4H-SiC, oxygen-vacancy pair ($\mathrm{O_{C}}$–$\mathrm{V_{Si}}$), in its lowest form at each charge / HSE (remark: not checked against measurements) / relaxation volume of the defect with charge 0: -0.7 Å3 / rate of change of formation energy with (001) in-plane biaxial tensile strain at charge 0: -22 meV/% / lowest slope of formation energy vs. tensile strain among defect orientations, uniaxial stress along [100], charge 0: -36 meV/% / rate of change of the formation energy with uniaxial-stress tensile strain along [100], q = 0, highest value over orientations: 45 meV/%
zincblende SiGe in F$\bar{4}$3m, manganese interstitial ($\mathrm{Mn_{i}}$), an ordered alloy, in its lowest form at each charge / r²SCAN (remark: not checked against measurements) / Ω$_{rel}$ for q = +2 with E$_F$ at the valence-band maximum: 12.4 Å3 / relaxation volume of the defect with charge +2, electron chemical potential at the CBM: 6.8 Å3 / formation energy shift per percent of tensile biaxial (001) strain, q = +2, at E$_F$ = E$_V$: -85 meV/% / first derivative of the defect formation energy with respect to tensile strain, [110] uniaxial stress, q = +2, Fermi level pinned at the top of the valence band: -41 meV/%
corundum (Al$_2$O$_3$), silver interstitial ($\mathrm{Ag_{i}}$), in the lowest form on its migration path / GGA-PBEsol (remark: a rival form or path lies close; not checked against measurements) / Ω$_{rel}$ for q = +1 with E$_F$ at the valence-band maximum: 22.1 Å3 / relaxation volume of the defect with charge +1, electron chemical potential at the CBM: 30.3 Å3
monoclinic ZrO$_2$ in P2$_1$/c, oxygen divacancy ($\mathrm{V_{O}}$–$\mathrm{V_{O}}$), in its lowest form at each charge / HSE (remark: not checked against measurements) / Ω$_{rel}$ for q = +1 with E$_F$ at the valence-band maximum: -2.2 Å3 / relaxation volume of the defect with charge +1, electron chemical potential at the CBM: -2.7 Å3